DFT results

1. aluminum arsenide in F-43m, Sn on Al's site at the intrinsic stacking fault on (111), charge +1: r²SCAN (remark: not checked against measurements) segregation energy (on the site nearest the fault plane, negative if bound, from the side of the polar fault on which the guest's energy is lower) 0.020 eV, segregation energy (on the lowest site near the fault, negative if bound, from the side of the polar fault on which the guest's energy is lower) 0.014 eV
2. Si-terminated IrSi(011) with one Ir atom 0.8 Å below the surface replaced by Ge, axes b < a < c, Ge relaxes off the site: rev-vdW-DF2 (remark: this method missed its lab check on pure metals; metastable, as the impurity lies lower away from the site; reference state: a whole plane shifted sideways, so it may depend on the slab's size) segregation energy (from the like site 3.5 Å deep, negative if this site is favored) -1.17 eV
3. IrAl in Pm-3m, Pd on Al's site at the antiphase boundary on (110), with a shift of 1/2[1-11], after sliding sideways from the ideal structure: PBEsol on r²SCAN geometries (remark: not checked against measurements; the reference site may not be converged) segregation energy (on the site nearest the fault plane, negative if bound) 0.193 eV
4. silicon carbide in F-43m, Te on Si's site at the extrinsic stacking fault on (111), charge 0: r²SCAN (remark: not checked against measurements; the charge may not stay on the guest; a lower structure may be missing) segregation energy (on the site nearest the fault plane, negative if bound) 0.531 eV, segregation energy (on the lowest site near the fault, negative if bound) 0.415 eV, change in the fault energy per 1% of sites (estimated for a dilute random solution) 40.1 mJ/m²
5. nickel monoaluminide in Pm-3m, Zr on Al's site at the antiphase boundary on (112), with a shift of 1/2[11-1]: RPBE on r²SCAN geometries (remark: not checked against measurements) segregation energy (on the site nearest the fault plane, negative if bound) -0.400 eV
6. zinc oxide in P63mc, Co on Zn's site at the prismatic stacking fault on (11-20), with a shift of 1/2[1-101], charge 0: PBEsol on r²SCAN geometries (remark: not checked against measurements) segregation energy (on the site nearest the fault plane, negative if bound) -0.062 eV
7. zirconium in P63/mmc, Pd on Zr's site at the I2 stacking fault on (0001): PBEsol on r²SCAN geometries (remark: not checked against measurements) segregation energy (on the site nearest the fault plane, negative if bound) 0.046 eV, segregation energy (on the lowest site near the fault, negative if bound) -0.144 eV
8. single Nb-for-Si substitution 0.6 Å under the mixed Co–Si termination of CoSi(100): BEEF-vdW on rescaled rev-vdW-DF2 geometries (remark: the same calculation in rev-vdW-DF2 missed its lab check on pure metals) segregation energy (from the like site 4.4 Å deep, negative if this site is favored) -0.54 eV